Relaxed structures from a DFT study of interstitial B at the Σ9 (221)[1-10] symmetric tilt grain boundary in CsCl-type NiAl; one B atom per 0.25 nm² of boundary, pulled along its normal at 0 K with the lateral lattice held, 56-site bicrystal 4.0 Å across at its narrowest with boundaries 14 Å apart

They can include metastable forms, forms that only their symmetry keeps from distorting, and reference structures, such as a clean host or a free molecule. Many lattices were held, and may come from another functional. Learned potentials proposed many of the starting structures, and made any amorphous part.

A periodic cell (28 Al, 2 B and 28 Ni atoms), relaxed in PBEsol with the lattice held, which leaves a tensile stress of 12.4 GPa along z:
58
Lattice="4.0488 0 0 2.0244 6.0731 0 0 0 30.2154" pbc="T T T"
Al 3.884 3.911 0.207
Ni 1.882 0.062 1.205
Ni 3.867 1.756 1.247
Al 1.809 2.399 2.332
Al 5.938 5.675 2.574
Ni 3.672 4.018 2.936
Ni 4.058 1.743 4.126
B 2.466 3.178 4.324
Al 2.101 0.335 4.541
Ni 2.187 5.093 4.989
Al 4.276 3.737 5.607
Ni 2.209 2.313 6.096
Al 4.223 0.993 6.625
Ni 4.231 5.729 7.115
Al 2.211 4.393 7.619
Ni 4.242 3.058 8.079
Al 2.193 1.705 8.618
Ni 0.149 0.343 9.14
Al 4.203 5.044 9.579
Ni 2.171 3.76 10.154
Al 4.199 2.349 10.609
Ni 2.174 0.928 10.994
Al 2.17 5.87 11.931
Ni 4.192 4.389 11.998
Al 2.171 2.977 12.512
Ni 4.196 2.075 13.41
Ni 2.167 0.445 13.491
Al 4.193 4.211 14.586
Al 0.14 0.135 14.859
Al 2.173 2.156 15.316
Ni 4.175 6.004 16.314
Ni 2.19 4.311 16.355
Al 4.248 3.667 17.44
Al 4.169 0.393 17.683
Ni 2.384 2.048 18.043
Ni 2.001 4.324 19.233
B 3.59 2.888 19.432
Al 3.957 5.732 19.648
Ni 3.871 0.973 20.099
Al 1.782 2.33 20.714
Ni 3.848 3.753 21.203
Al 1.834 5.073 21.732
Ni 1.826 0.337 22.222
Al 3.847 1.674 22.726
Ni 1.816 3.009 23.186
Al 3.864 4.362 23.726
Ni 5.908 5.724 24.247
Al 1.854 1.023 24.686
Ni 3.885 2.308 25.261
Al 1.858 3.718 25.716
Ni 3.883 5.14 26.101
Al 3.887 0.197 27.039
Ni 1.866 1.677 27.104
Al 3.887 3.091 27.619
Ni 1.862 3.992 28.517
Ni 3.89 5.622 28.598
Al 1.865 1.857 29.692
Al 5.918 5.932 29.966

A periodic cell (28 Al, 2 B and 28 Ni atoms), relaxed in PBEsol with the lattice held, which leaves a tensile stress of 15.4 GPa along z:
58
Lattice="4.0488 0 0 2.0244 6.0731 0 0 0 31.0471" pbc="T T T"
Al 3.873 3.882 0.165
Ni 1.876 0.034 1.162
Ni 3.856 1.74 1.233
Al 1.794 2.307 2.41
Al 5.95 5.716 2.628
Ni 3.605 3.928 2.996
Ni 4.161 1.738 4.33
B 2.471 3.088 4.445
Al 2.164 0.352 4.784
Ni 2.214 5.05 5.013
Al 4.276 3.759 5.79
Ni 2.228 2.35 6.294
Al 4.242 0.974 6.817
Ni 4.244 5.732 7.394
Al 2.224 4.388 7.858
Ni 4.253 3.052 8.287
Al 2.209 1.71 8.873
Ni 0.168 0.344 9.37
Al 4.221 5.03 9.85
Ni 2.19 3.751 10.456
Al 4.218 2.343 10.879
Ni 2.193 0.912 11.278
Ni 4.212 4.392 12.301
Al 2.19 5.883 12.276
Al 2.188 2.956 12.821
Ni 2.184 0.454 13.835
Ni 4.212 2.095 13.789
Al 4.212 4.227 14.961
Al 0.156 0.162 15.252
Al 2.193 2.184 15.688
Ni 4.19 6.032 16.685
Ni 2.21 4.326 16.756
Al 4.272 3.759 17.934
Al 4.164 0.35 18.151
Ni 2.462 2.139 18.519
Ni 1.904 4.328 19.854
B 3.595 2.979 19.969
Al 3.901 5.714 20.307
Ni 3.851 1.016 20.536
Al 1.788 2.308 21.313
Ni 3.837 3.717 21.818
Al 1.823 5.093 22.34
Ni 1.821 0.335 22.918
Al 3.842 1.679 23.382
Ni 1.812 3.015 23.809
Al 3.857 4.357 24.396
Ni 5.898 5.723 24.894
Al 1.844 1.037 25.373
Ni 3.875 2.317 25.98
Al 1.848 3.724 26.402
Ni 3.872 5.155 26.801
Al 3.876 0.184 27.799
Ni 1.854 1.674 27.825
Al 3.878 3.111 28.344
Ni 1.854 3.97 29.314
Ni 3.881 5.612 29.358
Al 1.854 1.839 30.486
Al 5.91 5.904 30.776

A periodic cell (28 Al, 2 B and 28 Ni atoms), relaxed in PBEsol with the lattice held, which leaves a tensile stress of 17.5 GPa along z:
58
Lattice="4.0488 0 0 2.0244 6.0731 0 0 0 31.8787" pbc="T T T"
Al 3.837 3.841 0.11
Ni 1.845 0.002 1.123
Ni 3.808 1.703 1.203
Al 1.734 2.216 2.472
Al 1.91 5.714 2.664
Ni 3.528 3.791 3.049
Ni 4.273 1.742 4.55
B 2.457 2.965 4.555
Al 2.228 0.346 5.004
Ni 2.238 4.974 5.02
Al 4.278 3.78 5.988
Ni 2.25 2.371 6.478
Al 4.268 0.959 7.022
Ni 4.264 5.741 7.69
Al 2.243 4.382 8.106
Ni 4.27 3.045 8.49
Al 2.233 1.726 9.138
Ni 0.198 0.351 9.605
Al 4.251 5.021 10.125
Ni 2.223 3.755 10.774
Al 4.25 2.343 11.153
Ni 2.226 0.904 11.564
Ni 4.248 4.403 12.604
Al 2.223 5.902 12.628
Al 2.222 2.945 13.134
Ni 2.219 0.469 14.18
Ni 4.247 2.121 14.164
Al 4.248 4.25 15.329
Al 0.189 0.194 15.637
Al 2.231 2.218 16.051
Ni 2.26 4.355 17.143
Ni 4.223 6.056 17.062
Al 4.334 3.844 18.411
Al 4.157 0.345 18.604
Ni 2.54 2.269 18.99
B 3.613 3.096 20.494
Ni 1.792 4.316 20.49
Al 3.839 5.713 20.944
Ni 3.831 1.087 20.96
Al 1.79 2.28 21.927
Ni 3.818 3.688 22.418
Al 1.8 5.1 22.961
Ni 1.803 0.318 23.629
Al 3.825 1.678 24.045
Ni 1.799 3.014 24.431
Al 3.835 4.334 25.077
Ni 5.87 5.709 25.544
Al 1.817 1.04 26.064
Ni 3.844 2.306 26.713
Al 1.818 3.717 27.093
Ni 3.842 5.156 27.502
Ni 1.82 1.657 28.543
Al 3.845 0.158 28.567
Al 3.845 3.115 29.073
Ni 1.821 3.938 30.104
Ni 3.849 5.59 30.12
Al 1.819 1.809 31.269
Al 5.879 5.866 31.576

A periodic cell (28 Al, 2 B and 28 Ni atoms), relaxed in PBEsol with the lattice held, which leaves a tensile stress of 16.0 GPa along z:
58
Lattice="4.0488 0 0 2.0244 6.0731 0 0 0 32.7103" pbc="T T T"
Al 3.621 3.561 0.039
Ni 3.631 5.815 1.008
Ni 3.604 1.391 1.062
Al 1.535 1.968 2.441
Al 5.66 5.256 2.414
Ni 3.497 3.412 2.864
B 2.647 2.518 4.506
Ni 1.724 4.261 4.574
Ni 4.604 2.034 4.908
Al 2.668 0.336 5.277
Al 4.399 3.987 6.524
Ni 2.473 2.458 6.569
Al 0.437 1.285 7.45
Ni 4.457 6.031 8.074
Al 2.429 4.656 8.484
Ni 4.453 3.385 9.039
Al 2.432 2.022 9.492
Ni 0.405 0.669 9.971
Al 4.46 5.358 10.526
Ni 2.441 4.045 11.082
Al 4.466 2.647 11.546
Ni 2.443 1.229 11.936
Al 0.418 0.118 12.94
Ni 4.471 4.706 12.957
Al 2.44 3.277 13.485
Ni 2.437 0.773 14.499
Ni 4.463 2.414 14.456
Al 4.464 4.53 15.637
Al 0.414 0.475 15.902
Al 2.443 2.498 16.394
Ni 2.433 0.244 17.363
Ni 2.461 4.668 17.417
Al 0.404 0.802 18.769
Al 4.53 4.091 18.796
Ni 2.567 2.647 19.22
Ni 4.343 1.8 20.927
B 3.417 3.542 20.862
Ni 1.461 4.026 21.264
Al 3.397 5.723 21.632
Al 1.666 2.073 22.88
Ni 3.592 3.602 22.925
Al 5.627 4.775 23.806
Ni 1.608 0.029 24.429
Al 3.636 1.404 24.84
Ni 1.612 2.676 25.395
Al 3.632 4.039 25.848
Ni 5.66 5.391 26.327
Al 1.604 0.702 26.882
Ni 3.623 2.015 27.438
Al 1.598 3.413 27.901
Ni 3.621 4.831 28.291
Ni 1.593 1.354 29.313
Al 5.646 5.942 29.296
Al 3.624 2.782 29.84
Ni 1.601 3.645 30.811
Ni 3.627 5.286 30.854
Al 1.6 1.529 31.992
Al 5.651 5.583 32.258

A periodic cell (28 Al, 2 B and 28 Ni atoms), relaxed in PBEsol with the lattice held, which leaves a tensile stress of 17.9 GPa along z:
58
Lattice="4.0488 0 0 2.0244 6.0731 0 0 0 33.5419" pbc="T T T"
Ni 3.572 5.769 1.005
Ni 3.547 1.347 1.071
Al 5.604 5.189 2.43
Al 1.477 1.914 2.503
Ni 3.443 3.336 2.943
B 2.64 2.49 4.62
Ni 1.631 4.199 4.618
Ni 4.596 2.019 5.063
Al 2.718 0.301 5.43
Ni 2.51 2.426 6.674
Al 4.483 3.971 6.751
Al 0.478 1.295 7.668
Ni 4.505 6.024 8.32
Al 2.486 4.661 8.752
Ni 4.512 3.391 9.318
Al 2.487 2.022 9.767
Ni 0.461 0.687 10.206
Al 4.516 5.37 10.809
Ni 2.498 4.042 11.371
Al 4.523 2.651 11.835
Ni 2.501 1.228 12.244
Al 0.475 0.15 13.317
Ni 4.526 4.726 13.268
Al 2.497 3.276 13.797
Ni 4.52 2.457 14.85
Ni 2.494 0.802 14.854
Al 4.52 4.572 16.025
Al 0.47 0.518 16.303
Al 2.499 2.547 16.76
Ni 2.491 0.287 17.778
Ni 2.516 4.71 17.844
Al 0.46 0.867 19.202
Al 4.586 4.143 19.276
Ni 2.619 2.721 19.716
Ni 4.431 1.857 21.39
B 3.422 3.567 21.392
Ni 1.466 4.037 21.835
Al 3.345 5.755 22.202
Ni 3.551 3.63 23.447
Al 1.58 2.085 23.522
Al 5.584 4.762 24.439
Ni 1.556 0.032 25.09
Al 3.576 1.396 25.523
Ni 1.549 2.665 26.089
Al 3.574 4.035 26.537
Ni 5.601 5.37 26.977
Al 1.546 0.686 27.579
Ni 3.564 2.015 28.141
Al 1.539 3.406 28.605
Ni 3.561 4.829 29.013
Ni 1.537 1.331 30.038
Al 5.587 5.906 30.086
Al 3.565 2.78 30.567
Ni 1.542 3.599 31.619
Ni 3.568 5.255 31.624
Al 1.542 1.484 32.794
Al 5.593 5.539 33.073
Al 3.563 3.509 33.529

A periodic cell (28 Al, 2 B and 28 Ni atoms), relaxed in PBEsol with the lattice held, which leaves a tensile stress of 19.3 GPa along z:
58
Lattice="4.0488 0 0 2.0244 6.0731 0 0 0 34.3735" pbc="T T T"
Ni 3.534 5.749 0.995
Ni 3.508 1.331 1.078
Al 5.571 5.149 2.447
Al 1.434 1.892 2.546
Ni 3.399 3.273 3.063
Ni 1.534 4.155 4.669
B 2.635 2.491 4.769
Ni 4.587 2.006 5.237
Al 2.741 0.274 5.582
Ni 2.527 2.391 6.817
Al 4.531 3.948 6.959
Al 0.498 1.279 7.888
Ni 4.532 5.987 8.571
Al 2.517 4.627 9.001
Ni 4.545 3.365 9.595
Al 2.519 1.991 10.045
Ni 0.492 0.665 10.423
Al 4.547 5.35 11.086
Ni 2.53 4.002 11.65
Al 4.555 2.62 12.114
Ni 2.533 1.194 12.55
Ni 4.557 4.717 13.568
Al 0.507 0.154 13.695
Al 2.53 3.246 14.102
Ni 2.528 0.794 15.208
Ni 4.554 2.467 15.23
Al 4.555 4.581 16.413
Al 0.504 0.53 16.7
Al 2.534 2.566 17.099
Ni 2.526 0.302 18.182
Ni 2.552 4.719 18.266
Al 0.489 0.903 19.634
Al 4.626 4.159 19.733
Ni 2.662 2.778 20.252
Ni 4.525 1.894 21.857
B 3.425 3.559 21.958
Ni 1.473 4.044 22.427
Al 3.321 5.775 22.773
Ni 3.532 3.656 24.006
Al 1.528 2.101 24.146
Al 5.562 4.77 25.074
Ni 1.527 0.062 25.757
Al 3.542 1.423 26.188
Ni 1.514 2.686 26.779
Al 3.54 4.059 27.231
Ni 5.567 5.385 27.61
Al 1.512 0.701 28.272
Ni 3.53 2.046 28.838
Al 1.505 3.431 29.3
Ni 3.527 4.857 29.736
Ni 1.504 1.336 30.754
Al 5.553 5.898 30.88
Al 3.53 2.806 31.289
Ni 1.506 3.583 32.418
Ni 3.532 5.256 32.393
Al 1.505 1.469 33.598
Al 5.555 5.521 33.886
Al 3.525 3.484 34.287

A periodic cell (28 Al, 2 B and 28 Ni atoms), relaxed in PBEsol with the lattice held, which leaves a tensile stress of 19.1 GPa along z:
58
Lattice="4.0488 0 0 2.0244 6.0731 0 0 0 35.2052" pbc="T T T"
Ni 3.437 5.754 0.859
Ni 3.407 1.337 0.972
Al 1.341 1.967 2.287
Al 5.512 5.18 2.417
Ni 3.257 3.193 3.279
Ni 5.413 4.185 4.696
B 2.689 2.723 5.153
Ni 4.622 2.13 5.641
Al 2.846 0.352 5.809
Ni 2.603 2.398 7.185
Al 4.631 4.009 7.232
Al 0.586 1.286 8.18
Ni 4.629 5.989 8.849
Al 2.614 4.637 9.28
Ni 4.646 3.367 9.856
Al 2.618 1.999 10.315
Ni 0.594 0.672 10.719
Al 4.643 5.354 11.358
Ni 2.622 4.02 11.93
Al 4.649 2.63 12.381
Ni 2.625 1.203 12.817
Ni 4.647 4.723 13.842
Al 0.6 0.162 13.962
Al 2.624 3.251 14.361
Ni 2.622 0.796 15.48
Ni 4.649 2.473 15.495
Al 4.646 4.596 16.668
Al 0.596 0.549 16.995
Al 2.627 2.59 17.303
Ni 2.619 0.301 18.441
Ni 2.649 4.719 18.558
Al 4.716 4.085 19.863
Al 0.538 0.871 20.014
Ni 2.815 2.87 20.905
Ni 0.657 1.863 22.304
B 3.374 3.315 22.787
Ni 1.436 3.913 23.274
Al 3.21 5.693 23.425
Ni 3.452 3.653 24.818
Al 1.422 2.038 24.854
Al 5.469 4.768 25.805
Ni 1.426 0.064 26.477
Al 3.44 1.417 26.904
Ni 1.408 2.687 27.475
Al 3.436 4.054 27.938
Ni 5.461 5.383 28.345
Al 1.411 0.701 28.981
Ni 3.432 2.032 29.556
Al 1.406 3.423 30.005
Ni 3.43 4.85 30.438
Ni 1.407 1.333 31.466
Al 5.455 5.894 31.58
Al 3.431 2.803 31.986
Ni 1.406 3.583 33.118
Ni 3.434 5.258 33.1
Al 1.409 1.461 34.292
Al 5.46 5.509 34.614
Al 3.428 3.469 34.932

A periodic cell (28 Al, 2 B and 28 Ni atoms), relaxed in PBEsol with the lattice held, which leaves a tensile stress of 19.1 GPa along z:
58
Lattice="4.0488 0 0 2.0244 6.0731 0 0 0 34.7894" pbc="T T T"
Ni 3.484 5.794 0.917
Ni 3.455 1.376 1.021
Al 1.385 1.966 2.405
Al 5.545 5.202 2.422
Ni 3.333 3.23 3.204
Ni 1.403 4.154 4.643
B 2.664 2.619 4.999
Ni 4.6 2.063 5.478
Al 2.797 0.299 5.71
Ni 2.567 2.367 7.038
Al 4.587 3.955 7.105
Al 0.546 1.25 8.046
Ni 4.585 5.953 8.713
Al 2.57 4.597 9.148
Ni 4.6 3.331 9.729
Al 2.574 1.96 10.183
Ni 0.549 0.633 10.579
Al 4.6 5.316 11.226
Ni 2.58 3.979 11.796
Al 4.606 2.591 12.252
Ni 2.583 1.164 12.686
Ni 4.606 4.683 13.71
Al 0.557 0.121 13.827
Al 2.58 3.213 14.234
Ni 2.578 0.759 15.344
Ni 4.605 2.434 15.363
Al 4.604 4.551 16.542
Al 0.553 0.503 16.847
Al 2.585 2.542 17.198
Ni 2.576 0.265 18.31
Ni 2.605 4.683 18.414
Al 0.515 0.856 19.816
Al 4.675 4.09 19.794
Ni 2.729 2.823 20.596
Ni 4.657 1.901 22.038
B 3.396 3.435 22.392
Ni 1.462 3.991 22.871
Al 3.262 5.757 23.102
Ni 3.494 3.689 24.43
Al 1.474 2.1 24.5
Al 5.515 4.804 25.442
Ni 1.476 0.103 26.11
Al 3.49 1.458 26.544
Ni 1.46 2.724 27.126
Al 3.487 4.095 27.581
Ni 5.512 5.422 27.975
Al 1.461 0.739 28.623
Ni 3.481 2.076 29.194
Al 1.455 3.465 29.648
Ni 3.478 4.892 30.083
Ni 1.456 1.374 31.106
Al 5.504 5.937 31.223
Al 3.481 2.843 31.631
Ni 3.482 5.299 32.741
Ni 1.456 3.625 32.759
Al 1.457 1.507 33.939
Al 5.507 5.556 34.243
Al 3.475 3.516 34.595

A periodic cell (28 Al, 2 B and 28 Ni atoms), relaxed in PBEsol with the lattice held, which leaves a tensile stress of 19.5 GPa along z:
58
Lattice="4.0488 0 0 2.0244 6.0731 0 0 0 34.5814" pbc="T T T"
Ni 3.524 5.751 0.985
Ni 3.498 1.336 1.073
Al 5.567 5.148 2.447
Al 1.423 1.899 2.537
Ni 3.384 3.26 3.104
Ni 1.501 4.148 4.677
B 2.638 2.508 4.825
Ni 4.585 2.013 5.302
Al 2.752 0.274 5.628
Ni 2.532 2.385 6.871
Al 4.544 3.946 7.016
Al 0.505 1.275 7.949
Ni 4.541 5.976 8.636
Al 2.526 4.617 9.066
Ni 4.555 3.356 9.664
Al 2.528 1.983 10.115
Ni 0.502 0.659 10.483
Al 4.555 5.343 11.155
Ni 2.537 3.994 11.722
Al 4.562 2.611 12.184
Ni 2.539 1.185 12.625
Ni 4.564 4.711 13.642
Al 0.514 0.151 13.784
Al 2.537 3.237 14.177
Ni 2.536 0.789 15.292
Ni 4.562 2.466 15.321
Al 4.563 4.58 16.505
Al 0.512 0.529 16.794
Al 2.543 2.567 17.175
Ni 2.534 0.301 18.277
Ni 2.56 4.716 18.365
Al 0.492 0.903 19.739
Al 4.634 4.153 19.827
Ni 2.672 2.79 20.392
Ni 4.554 1.901 21.967
B 3.42 3.543 22.112
Ni 1.473 4.039 22.588
Al 3.308 5.776 22.916
Ni 3.526 3.663 24.158
Al 1.514 2.104 24.302
Al 5.554 4.776 25.235
Ni 1.518 0.074 25.922
Al 3.532 1.435 26.35
Ni 1.503 2.695 26.95
Al 3.531 4.069 27.402
Ni 5.558 5.394 27.768
Al 1.504 0.71 28.442
Ni 3.522 2.058 29.009
Al 1.496 3.441 29.47
Ni 3.519 4.867 29.912
Ni 1.495 1.341 30.928
Al 5.545 5.902 31.07
Al 3.521 2.817 31.464
Ni 1.497 3.586 32.611
Ni 3.523 5.264 32.58
Al 1.495 1.473 33.795
Al 5.546 5.523 34.083
Al 3.516 3.484 34.462

A periodic cell (28 Al, 2 B and 28 Ni atoms), relaxed in RPBE with the lattice held, which leaves a compressive stress of 5.6 GPa along z:
58
Lattice="4.1241 0 0 2.062 6.1861 0 0 0 28.2364" pbc="T T T"
Al 3.922 4.174 0.262
Ni 3.886 1.953 1.178
Ni 1.878 0.264 1.267
Al 1.777 2.685 2.196
Al 6.002 5.766 2.358
Ni 3.769 4.247 2.748
Ni 4.004 1.825 3.77
Al 2.051 0.375 4.036
B 2.556 3.404 4.107
Ni 2.199 5.314 4.701
Al 4.438 3.824 5.186
Ni 2.232 2.268 5.668
Al 4.308 1.057 6.183
Ni 4.335 5.863 6.572
Al 2.293 4.479 7.075
Ni 4.363 3.148 7.567
Al 2.269 1.743 8.057
Ni 0.188 0.335 8.576
Al 4.321 5.169 8.963
Ni 2.256 3.832 9.486
Al 4.317 2.371 9.956
Ni 2.245 0.987 10.346
Al 2.252 5.893 11.096
Ni 4.315 4.393 11.258
Al 2.261 3.061 11.83
Ni 4.328 1.964 12.485
Ni 2.258 0.319 12.676
Al 4.323 4.135 13.674
Al 2.256 6.119 13.849
Al 2.257 2.004 14.38
Ni 2.293 4.225 15.296
Ni 4.302 5.914 15.385
Al 4.403 3.493 16.315
Al 0.177 0.413 16.476
Ni 2.411 1.931 16.866
Ni 2.176 4.353 17.888
B 3.623 2.775 18.226
Al 4.128 5.803 18.154
Ni 3.981 0.864 18.818
Al 1.741 2.354 19.305
Ni 3.947 3.911 19.786
Al 1.871 5.121 20.302
Ni 1.844 0.315 20.691
Al 3.886 1.699 21.193
Ni 1.816 3.03 21.685
Al 3.91 4.435 22.175
Ni 5.991 5.844 22.695
Al 1.858 1.009 23.081
Ni 3.922 2.346 23.604
Al 1.861 3.807 24.074
Ni 3.933 5.191 24.464
Al 3.927 0.285 25.214
Ni 1.863 1.785 25.376
Al 3.918 3.118 25.948
Ni 1.851 4.214 26.603
Ni 3.921 5.859 26.794
Al 1.856 2.043 27.792
Al 3.924 0.058 27.968

A periodic cell (28 Al, 2 B and 28 Ni atoms), relaxed in RPBE with the lattice held, which leaves a tensile stress of 1.3 GPa along z:
58
Lattice="4.1241 0 0 2.062 6.1861 0 0 0 29.0834" pbc="T T T"
Al 3.946 4.088 0.254
Ni 3.918 1.875 1.219
Ni 1.904 0.176 1.269
Al 1.813 2.596 2.246
Al 6.029 5.753 2.46
Ni 3.778 4.187 2.829
Ni 4.037 1.792 3.906
Al 2.076 0.338 4.214
B 2.544 3.339 4.19
Ni 2.208 5.248 4.851
Al 4.393 3.805 5.366
Ni 2.235 2.292 5.84
Al 4.301 1.035 6.371
Ni 4.32 5.847 6.791
Al 2.267 4.477 7.311
Ni 4.338 3.132 7.794
Al 2.246 1.741 8.295
Ni 0.162 0.346 8.829
Al 4.293 5.16 9.228
Ni 2.225 3.84 9.772
Al 4.29 2.387 10.251
Ni 2.222 0.975 10.629
Al 2.223 5.932 11.455
Ni 4.285 4.435 11.587
Al 2.228 3.06 12.135
Ni 4.294 2.036 12.881
Ni 2.225 0.388 13.04
Al 4.289 4.211 14.072
Al 0.16 0.03 14.291
Al 2.228 2.093 14.795
Ni 2.257 4.306 15.761
Ni 4.27 6.005 15.811
Al 4.362 3.585 16.787
Al 0.145 0.428 17.002
Ni 2.396 1.994 17.37
Ni 2.138 4.388 18.448
B 3.632 2.842 18.731
Al 4.099 5.843 18.756
Ni 3.968 0.933 19.393
Al 1.783 2.376 19.909
Ni 3.941 3.888 20.381
Al 1.875 5.146 20.913
Ni 1.856 0.333 21.333
Al 3.908 1.704 21.853
Ni 1.838 3.049 22.336
Al 3.929 4.44 22.836
Ni 6.013 5.835 23.372
Al 1.882 1.021 23.77
Ni 3.949 2.342 24.314
Al 1.885 3.794 24.793
Ni 3.953 5.206 25.171
Al 3.951 0.248 25.997
Ni 1.889 1.746 26.129
Al 3.945 3.12 26.677
Ni 1.879 4.144 27.423
Ni 3.949 5.793 27.582
Al 1.886 1.97 28.614
Al 6.014 6.151 28.832

A periodic cell (28 Al, 2 B and 28 Ni atoms), relaxed in RPBE with the lattice held, which leaves a tensile stress of 6.7 GPa along z:
58
Lattice="4.1241 0 0 2.062 6.1861 0 0 0 29.9305" pbc="T T T"
Al 3.963 4.027 0.232
Ni 3.941 1.827 1.249
Ni 1.922 0.109 1.252
Al 1.841 2.513 2.316
Al 1.923 5.761 2.542
Ni 3.77 4.14 2.909
Ni 4.073 1.764 4.048
B 2.549 3.28 4.291
Al 2.104 0.31 4.406
Ni 2.214 5.195 4.975
Al 4.371 3.786 5.542
Ni 2.244 2.31 6.011
Al 4.303 1.008 6.556
Ni 4.316 5.826 7.012
Al 2.259 4.464 7.535
Ni 4.329 3.109 8.013
Al 2.24 1.727 8.529
Ni 0.156 0.34 9.071
Al 4.286 5.138 9.489
Ni 2.216 3.825 10.052
Al 4.282 2.383 10.533
Ni 2.217 0.952 10.907
Al 2.215 5.953 11.808
Ni 4.276 4.45 11.907
Al 2.218 3.042 12.436
Ni 4.281 2.082 13.278
Ni 2.214 0.422 13.395
Al 4.277 4.253 14.471
Al 0.149 0.09 14.719
Al 2.219 2.153 15.196
Ni 2.24 4.353 16.215
Ni 4.259 6.071 16.217
Al 4.341 3.666 17.28
Al 4.259 0.418 17.508
Ni 2.412 2.04 17.873
Ni 2.108 4.416 19.013
B 3.632 2.9 19.256
Al 4.077 5.869 19.372
Ni 3.967 0.985 19.941
Al 1.811 2.393 20.507
Ni 3.938 3.869 20.976
Al 1.879 5.171 21.522
Ni 1.865 0.353 21.978
Al 3.923 1.715 22.5
Ni 1.853 3.07 22.978
Al 3.942 4.453 23.495
Ni 6.025 5.84 24.037
Al 1.895 1.042 24.454
Ni 3.965 2.355 25.018
Al 1.899 3.796 25.498
Ni 3.964 5.228 25.873
Al 3.966 0.227 26.774
Ni 1.906 1.73 26.872
Al 3.964 3.138 27.401
Ni 1.9 4.097 28.243
Ni 3.968 5.758 28.361
Al 1.905 1.927 29.436
Al 6.033 6.09 29.684

A periodic cell (28 Al, 2 B and 28 Ni atoms), relaxed in RPBE with the lattice held, which leaves a tensile stress of 10.6 GPa along z:
58
Lattice="4.1241 0 0 2.062 6.1861 0 0 0 30.7776" pbc="T T T"
Al 3.964 3.989 0.2
Ni 1.926 0.065 1.223
Ni 3.95 1.806 1.267
Al 1.852 2.424 2.404
Al 6.053 5.798 2.617
Ni 3.726 4.091 2.987
Ni 4.121 1.747 4.216
B 2.556 3.224 4.41
Al 2.136 0.306 4.632
Ni 2.219 5.157 5.063
Al 4.354 3.787 5.727
Ni 2.247 2.338 6.193
Al 4.303 0.988 6.748
Ni 4.313 5.815 7.257
Al 2.254 4.453 7.764
Ni 4.324 3.094 8.232
Al 2.237 1.718 8.776
Ni 0.153 0.332 9.305
Al 4.283 5.116 9.757
Ni 2.213 3.805 10.342
Al 4.278 2.372 10.809
Ni 2.215 0.926 11.193
Ni 4.272 4.453 12.223
Al 2.212 5.966 12.165
Al 2.212 3.015 12.743
Ni 4.275 2.115 13.679
Ni 2.208 0.438 13.752
Al 4.272 4.279 14.872
Al 0.143 0.13 15.141
Al 2.214 2.195 15.589
Ni 4.253 6.119 16.613
Ni 2.228 4.379 16.657
Al 4.327 3.759 17.793
Al 4.25 0.387 18.007
Ni 2.452 2.093 18.377
Ni 2.059 4.437 19.605
B 3.622 2.959 19.799
Al 4.043 5.878 20.02
Ni 3.96 1.026 20.453
Al 1.824 2.397 21.115
Ni 3.93 3.846 21.582
Al 1.875 5.196 22.137
Ni 1.866 0.369 22.645
Al 3.924 1.731 23.154
Ni 1.854 3.09 23.621
Al 3.942 4.466 24.165
Ni 6.025 5.852 24.694
Al 1.896 1.067 25.146
Ni 3.966 2.379 25.73
Al 1.9 3.811 26.198
Ni 3.963 5.257 26.582
Al 3.967 0.218 27.553
Ni 1.907 1.731 27.612
Al 3.967 3.168 28.132
Ni 1.904 4.07 29.067
Ni 3.97 5.746 29.14
Al 1.907 1.905 30.26
Al 6.036 6.054 30.529

A periodic cell (28 Al, 2 B and 28 Ni atoms), relaxed in RPBE with the lattice held, which leaves a tensile stress of 13.0 GPa along z:
58
Lattice="4.1241 0 0 2.062 6.1861 0 0 0 31.6247" pbc="T T T"
Al 3.953 3.953 0.148
Ni 1.919 0.028 1.176
Ni 3.939 1.784 1.255
Al 1.839 2.31 2.49
Al 6.063 5.837 2.672
Ni 3.652 3.991 3.031
Ni 4.194 1.731 4.416
B 2.571 3.149 4.527
Al 2.184 0.322 4.887
Ni 2.238 5.113 5.085
Al 4.347 3.813 5.916
Ni 2.257 2.384 6.383
Al 4.309 0.977 6.944
Ni 4.311 5.826 7.541
Al 2.255 4.454 8.007
Ni 4.324 3.096 8.445
Al 2.239 1.73 9.036
Ni 0.16 0.341 9.534
Al 4.288 5.109 10.033
Ni 2.218 3.8 10.644
Al 4.284 2.372 11.084
Ni 2.221 0.916 11.483
Ni 4.277 4.465 12.53
Al 2.217 5.988 12.519
Al 2.217 3.002 13.054
Ni 2.213 0.454 14.103
Ni 4.279 2.147 14.064
Al 4.279 4.305 15.258
Al 0.147 0.168 15.542
Al 2.222 2.234 15.961
Ni 4.255 6.159 16.989
Ni 2.235 4.404 17.067
Al 4.335 3.878 18.303
Al 4.235 0.35 18.485
Ni 2.523 2.196 18.843
Ni 1.978 4.455 20.228
B 3.603 3.038 20.34
Al 3.989 5.865 20.698
Ni 3.935 1.073 20.897
Al 1.826 2.374 21.728
Ni 3.916 3.804 22.196
Al 1.865 5.211 22.756
Ni 1.863 0.361 23.353
Al 3.919 1.733 23.82
Ni 1.85 3.092 24.257
Al 3.934 4.457 24.848
Ni 6.013 5.847 25.347
Al 1.884 1.078 25.845
Ni 3.954 2.387 26.456
Al 1.889 3.815 26.896
Ni 3.952 5.271 27.295
Al 3.956 0.2 28.331
Ni 1.896 1.722 28.342
Al 3.957 3.185 28.866
Ni 1.894 4.041 29.876
Ni 3.961 5.733 29.915
Al 1.895 1.882 31.07
Al 6.027 6.02 31.354
